Calculated properties

We ran HSE on BaHg₂(AsO₄)₂ (space group No. 12) and found that its calculated band gap is 3.09 eV. When BiOsO₄ (space group No. 52) is calculated with HSE, the calculated band gap is 1.58 eV. We ran r²SCAN on Ba2Sb2Te5 (space group I4/mmm) and found that its calculated band gap is 0.00 eV. We ran G0W0 with spin-orbit coupling on Cs₂LiYF₆ (space group No. 225) and found that its calculated band gap is 11.58 eV. When NiIn₄C₂ (space group No. 12) is calculated with r²SCAN, the calculated band gap is 0.00 eV. We ran r²SCAN on AuGaSiO5 (space group P1) and found that its calculated band gap is 0.00 eV. When NbVO5 (space group P42/m) is calculated with DD-r2SCANH with spin-orbit coupling, the calculated band gap is 3.66 eV. We ran r2SCAN+rVV10 on In2TeSe5 (space group P1) (remark: without spin-orbit coupling) and found that its calculated band gap is 0.13 eV. When tetragonal As₂O₅ is calculated with HSE, the calculated band gap is 3.66 eV. When YAlSnO5 (space group Pbam) is calculated with r2SCAN+rVV10, the calculated band gap is 4.46 eV. We ran r2SCAN+rVV10 on CuSnO3 (space group P21) and found that its calculated band gap is 0.00 eV. We ran DD-r2SCANH with spin-orbit coupling on SrScAlTiO₆ (space group No. 4) and found that its calculated band gap is 5.60 eV. When Ti3FeC4 (space group Cmmm) is calculated with r²SCAN, the calculated band gap is 0.00 eV. When RaCdO2 (space group I4/mcm) is calculated with HSE, the calculated band gap is 1.80 eV. We ran r²SCAN on Ag₂PtZrO₅ (space group No. 12) and found that its calculated band gap is 0.22 eV. We ran HSE on SrHfS₄ (space group No. 131) and found that its calculated band gap is 0.98 eV.